Computed values

Task: estimate the r²SCAN result for monoclinic Na₂BeB₂O₅ (C2/c).
Answer: √⟨u²⟩ per Cartesian component for Na at 0 K 0.065 Å, √⟨u²⟩ per Cartesian component for Be at 0 K 0.060 Å, √⟨u²⟩ per Cartesian component for B at 0 K 0.054 Å and √⟨u²⟩ per Cartesian component for O at 0 K 0.060 Å